DFT results

ScNi (Cmcm); DFT (r2SCAN); unscreened plasma energy of free electrons: 4.51 eV; least unscreened plasma energy over polarisations: 3.07 eV; lowest plasmon: 11.71 eV; plasmonic quality −ε1/ε2 at 633 nm: 0.05; sunlight absorbed by an opaque piece: 41 %; daylight through a 10 nm film: 25 %
La6GeSb2S3 (C2/m); r²SCAN+rVV10; unscreened plasma energy of free electrons: 3.29 eV; least unscreened plasma energy over polarisations: 3.16 eV; lowest plasmon: 11.34 eV; sunlight absorbed by an opaque piece: 65 %; daylight through a 10 nm film: 49 %; width of hyperbolic range: 0.00 eV
Zn13Al16 (I-43m); DFT (r2SCAN); unscreened plasma energy of free electrons: 5.66 eV; lowest plasmon: 14.36 eV; plasmonic quality −ε1/ε2 at 633 nm: 2.0; sunlight absorbed by an opaque piece: 11 %; daylight through a 10 nm film: 8 %; mean interband ε2 from 800 to 2500 nm: 137
HfZr2Ru3 (P4/mmm); DFT (r2SCAN); unscreened plasma energy of free electrons: 4.52 eV; least unscreened plasma energy over polarisations: 4.37 eV; lowest plasmon: 12.47 eV; sunlight absorbed by an opaque piece: 46 %; daylight through a 10 nm film: 22 %; width of hyperbolic range: 0.00 eV
Ti-Ni-Rh-Sn compound TiNiRhSn (F-43m); DFT (r2SCAN); unscreened plasma energy of free electrons: 3.24 eV; lowest plasmon: 14.59 eV; sunlight absorbed by an opaque piece: 49 %; daylight through a 10 nm film: 23 %; mean interband ε2 from 800 to 2500 nm: 26
Sr3Ni2Zn9 (Immm); DFT (r2SCAN); unscreened plasma energy of free electrons: 4.09 eV; least unscreened plasma energy over polarisations: 3.43 eV; lowest plasmon: 11.08 eV; plasmonic quality −ε1/ε2 at 633 nm: 0.51; sunlight absorbed by an opaque piece: 32 %; daylight through a 10 nm film: 31 %
tungsten boride W3B2 (P4/mbm); DFT (r2SCAN); unscreened plasma energy of free electrons: 6.06 eV; least unscreened plasma energy over polarisations: 5.51 eV; plasmonic quality −ε1/ε2 at 633 nm: 0.62; sunlight absorbed by an opaque piece: 32 %; daylight through a 10 nm film: 20 %; width of hyperbolic range: 0.00 eV
lanthanum selenide La5Se7 (C2/m); r²SCAN+rVV10; unscreened plasma energy of free electrons: 1.76 eV; least unscreened plasma energy over polarisations: 0.85 eV; lowest plasmon: 0.95 eV; interband onset: 1.89 eV; width of clear window above plasmon: 0.94 eV; sunlight absorbed by an opaque piece: 77 %